Computed values

Calculations on monoclinic Au1 Cd1 I3 in C2/m, #12 with r2SCAN+D3(BJ) yield an average electron effective mass of 0.21 m_0.
With r2SCAN, we obtain for CdHgSeTe in P-6m2 an average electron effective mass of 0.15 m_0.
With PBEsol, we obtain for trigonal Bi1 Cd1 Cl6 Cs1 in P312, #149 an average electron effective mass of 1.13 m_0.
With PBEsol, we obtain for monoclinic Al2 Cu2 S3 Se1 in Pm, #6 an average electron effective mass of 0.76 m_0.